DFT results

8H-SiC (space group P6$_{3}$mc), point defect $\mathrm{Pb_{Si}}$ (site 2 of 4), doped with 3.12% lead
functional: HSE06 hybrid DFT
lattice constant a: 3.091 Å
lattice constant c: 20.22 Å
mean distance from the doped site to its 4 nearest neighbours: 2.116 Å
change in volume per atom: 1.898 %